YGaAl2N4 (Pm), Ge_Ga, site fraction 1/4 | r2SCAN meta-GGA | substitution energy: 2.24 eV
HfSi2C3 (P3m1) | r2SCAN meta-GGA | lattice constant a: 3.226 Å | lattice constant c: 16.15 Å
Rb3MgH5 (I4/mcm), Ga substituting for Mg, 1 in 4 | MACE-MPA-0 (machine-learned potential) | substitution energy: 0.41 eV
Sr2V2O7, film, in (110) orientation,, ~12 Å thick, indexed on the ordered crystal's axes, outermost O replaced by Se | r2SCAN meta-GGA | electron affinity: 4.20 eV
NiAs-type ScTe (P63/mmc), B substituting for Te, 12.5% B | r2SCAN-L | density of states within about 0.4 eV of the Fermi level: 0.602 states/eV per atom
(001)-oriented In2Se surface (Cmcm), slab thickness = 9.0 Å | HSE06 hybrid DFT (remark: doubtful: it includes the strain energy of another functional's geometry) | surface energy: 0.25 J/m²
PbGeTeO6 (P312), (11-20) surface, 7.7 Å film | r2SCAN meta-GGA | theoretical band gap: 2.83 eV
Hf2MoPt (Fm-3m), Ag substituting for Pt, 1 in 8 | DFT (PBEsol) | substitution energy: 2.44 eV
SrCaZn2Sn2 (P3m1) | PET-OMAD-S (machine-learned potential) | elastic constant C44: 43.44 GPa | Poisson's ratio (Hill average): 0.212 | longitudinal speed of sound in a polycrystal: 3.957 km/s | transverse speed of sound in a polycrystal: 2.393 km/s | elastic Debye temperature: 272.2 K
(100)-oriented Pt5Zn2Al surface (Pbam), slab thickness = 13.5 Å | r2SCAN meta-GGA | work function: 4.92 eV
Cs2NiCl5 (I4mm) | DFT-LDA | formation energy: -1.50 eV per atom
Pd3AuSn2Sb6 (R-3) | HSE06 hybrid DFT | theoretical band gap: 0.00 eV
Ga8P7As (R3), V_P^{×} (site 1 of 3), 32-atom cell, chemical potentials of the pure elements | DFT-LDA (remark: doubtful: it includes the strain energy of another functional's geometry) | formation energy: 2.53 eV
Rb2OsF2Br4 (C2/m), Ga_Os, site fraction 1/4 | HSE06 hybrid DFT (remark: doubtful: it includes the strain energy of another functional's geometry) | substitution energy: -1.70 eV
(100)-oriented BaAgVTe3 surface (P2_1/m), slab thickness = 7.8 Å | HSE06 hybrid DFT (remark: doubtful: it includes the strain energy of another functional's geometry) | surface energy: 0.42 J/m²
MoSTe (Pmmn), sheet, 1 layer | sX-LDA | theoretical smallest direct gap: 1.475 eV
Ba2TiSnO6 (Amm2), La substituting for Ba, 1 in 6 | DFT (PBEsol) | substitution energy: -0.45 eV
(110)-oriented NbPd3Zn2 surface (P4/mmm), slab thickness = 4.0 Å | r2SCAN meta-GGA | density of states within about 0.2 eV of the Fermi level: 0.752 states/eV per atom
(311)-oriented L1₂-ordered Pt3Ag surface, slab thickness = 7.1 Å | optB88-vdW (remark: doubtful) | density of states within about 0.2 eV of the Fermi level: 1.189 states/eV per atom
La2Au3Cu (Pmm2), Ni substituting for Au (next to 3 Au), 1 in 12 | r2SCAN meta-GGA | lattice constant a: 3.830 Å | lattice constant b: 4.539 Å | lattice constant c: 8.022 Å | mean distance from the doped site to its 3 nearest neighbours: 2.600 Å | change in volume per atom: -1.210 %
InAl2BN4 (P-42m), Sc_In, site fraction 1/8 | DFT-LDA | theoretical widest gap near the Fermi level: 2.323 eV | theoretical gap between filled and empty levels: 2.323 eV
Fr5HF4 (I4/m), (001) surface, 6.1 Å film | HISS | electron affinity: 0.58 eV
ScZrTaO6 (P4_2nm), V_Ta^{×}, 36-atom host supercell | HSE06 hybrid DFT | theoretical widest gap near the Fermi level: 2.166 eV | theoretical gap between filled and empty levels: 1.834 eV | net spin moment of the cell: 5 μB | largest spin moment on one atom: 1.052 μB
(010)-oriented In5Al surface (Cmmm), slab thickness = 13.2 Å | r2SCAN meta-GGA | mean distance to the nearest neighbour: 3.070 Å | distance between the film's outermost nuclei: 11.16 Å | shortest distance between two atoms: 3.005 Å
In4GaP5 (I-4) | DFT (PBEsol) | elastic constant C13: 54.37 GPa | elastic constant C33: 101.5 GPa | elastic constant C44: 46.93 GPa | Poisson's ratio (Hill average): 0.283 | Vickers hardness (empirical estimate): 5.361 GPa | longitudinal speed of sound in a polycrystal: 5.002 km/s
Cu8Zn2GaGe (P-1) | optPBE-vdW | theoretical band gap: 0.00 eV
Be2Ge2P3As (C2), B_Be, site fraction 1/8 | rev-vdW-DF2 | theoretical widest gap near the Fermi level: 0.427 eV | theoretical gap between filled and empty levels: 0.000 eV
(11-20)-oriented Cs2PtF6 surface (P-3m1), slab thickness = 9.3 Å | HSE06 hybrid DFT | electron affinity: 3.16 eV
RbVN2 (I-42d) | DFT (PBEsol) (remark: doubtful) | formation energy: -0.86 eV per atom
(001)-oriented AuAl8 surface (I4/mmm), slab thickness = 4.0 Å | r2SCAN meta-GGA | work function: 4.43 eV
(11-20)-oriented TlCdCrCl6 surface (P312), slab thickness = 13.0 Å | HSE12 (remark: doubtful: it includes the strain energy of another functional's geometry) | surface energy: 0.21 J/m²
La3Cu (Imm2) | DFT (PBEsol) | density of states within about 0.4 eV of the Fermi level: 1.192 states/eV per atom